Calculated properties

Formula  Symmetry  Theory  Electron DOS mass [m₀]  Hole DOS mass [m₀]  Minimum interband spacing to the next-higher band over near-edge electron states [eV]  Lightest principal electron mass [m₀]  Electron effective mass in the heaviest direction [m₀]  Energy separation between the CBM and the opposite-spin conduction band edge [eV]
lutetium bromide  R$\bar{3}$c  r²SCAN  1.78  1.44  0.10  0.75  0.95  0.00